Simulation summary

compound & space group & method & result \\
\hline
Ag$_{2}$P$_{7}$ & C2/m & r2SCAN with spin–orbit coupling & valence-band spin splitting Δ$_{v}$ 0.00 meV; valence-band spin-splitting coefficient α 0.00 eV Å; spin splitting Δ$_{CB}$ 0.00 meV; coefficient α of the linear-in-k spin splitting in the conduction band 0.00 eV Å \\
Y$_{2}$MnS$_{4}$ & Fd$\bar{3}$m & r²SCAN & shortest Mn–S distance 2.47 Å; shortest Y–S distance 2.74 Å \\